Computed values

Sr2La2Sb3 (I-4, tetragonal)
functional: r²SCAN
mass density: 5.67 g cm⁻³
energy relative to the most stable decomposition products: 33 meV atom⁻¹
E_coh per atom: 4.05 eV atom⁻¹
D(EF): 0.66 per eV per atom

wurtzite CdTe (P63mc)
functional: r²SCAN
mass density: 5.65 g cm⁻³
energy relative to the most stable decomposition products: -331 meV atom⁻¹
E_coh per atom: 2.24 eV atom⁻¹
experiment: density 5.9 g/cm³ (wurtzite, 300 K); CdTe (zincblende, F-43m): cohesive energy 2.08 eV per atom

Re3B (C2/m, monoclinic)
functional: r²SCAN
mass density: 19.15 g cm⁻³
E_coh per atom: 7.43 eV atom⁻¹
D(EF): 0.504 per eV per atom
experiment: Re3B (Cmcm): density 19.66 g/cm³ (X-ray density)

Ba2Mn2SbPF2 (P4mm)
functional: r²SCAN
mass density: 5.27 g cm⁻³
energy relative to the most stable decomposition products: 16 meV atom⁻¹
E_coh per atom: 4.43 eV atom⁻¹

SnIr2Se2S (Pm, monoclinic)
functional: r²SCAN+rVV10
mass density: 10.09 g cm⁻³
energy relative to the most stable decomposition products: 30 meV atom⁻¹
E_coh per atom: 4.94 eV atom⁻¹
D(EF): 0.26 per eV per atom

BiClF2 (Cm)
functional: vdW-DF-cx
mass density: 5.68 g cm⁻³
energy relative to the most stable decomposition products: 82 meV atom⁻¹

Na2CdTiS4 (I-4, tetragonal)
functional: r²SCAN+rVV10
mass density: 2.74 g cm⁻³
energy relative to the most stable decomposition products: 80 meV atom⁻¹
E_coh per atom: 3.86 eV atom⁻¹

Y5Ru2Ge (I4/mcm)
functional: r²SCAN
mass density: 6.14 g cm⁻³
E_coh per atom: 5.12 eV atom⁻¹
D(EF): 0.804 per eV per atom

Bi2InPSe3 (P3m1, trigonal)
functional: rev-vdW-DF2
mass density: 7.07 g cm⁻³

SrPt2Al2 (I4/mmm)
functional: PBEsol
mass density: 9.07 g cm⁻³
D(EF): 0.45 per eV per atom

K2Tl2SiTe4 (C2/c, monoclinic)
functional: r²SCAN
mass density: 4.69 g cm⁻³
energy relative to the most stable decomposition products: 24 meV atom⁻¹
E_coh per atom: 2.82 eV atom⁻¹

CuI (P-3m1, trigonal)
functional: r²SCAN+rVV10
mass density: 6.02 g cm⁻³
E_coh per atom: 2.95 eV atom⁻¹
experiment: CuI (F-43m): cohesive energy 2.65 eV per atom; CuI (marshite, F-43m): density 5.63 g/cm³